| crystal | case | theory | remark | ⁶⁷Zn isotropic hyperfine interaction A_iso [MHz] | axial hyperfine parameter b(⁶⁷Zn) (where A∥ = a + 2b) [MHz] |
|---|---|---|---|---|---|
| ZnO (zinc oxide) | As_{Zn}, charge +2, spin 1/2, about C3v symmetry, nucleus: Zn with 4 O at 1.96 to 2.03 Å, 5.13 Å from the atom with the most spin | DD-PBE0 on HSE06 geometries | this charge is never the stable one; the isotropic part lacks core polarization | 3.14 | 0.22 |